First-principles data

* Mg₂InPSe₂ (Imm2, #44): DFT-HSE06 computed band-gap energy 2.65 eV
* Mg₃AsN (P6₃/mmc, #194): DFT-r2SCAN mass density 3.54 g/cc, energy relative to the most stable decomposition products 45 meV atom⁻¹, cohesive energy (E_coh) 3.41 eV/atom
* Sc₂Fe₃Al (P6₃/mmc, #194), (0001) surface: DFT-r2SCAN workfunction 3.38 eV
* AlTiTaO₆ (P4₂nm, #102), (110) surface: DFT-r2SCAN E_vac − E_VBM 7.84 eV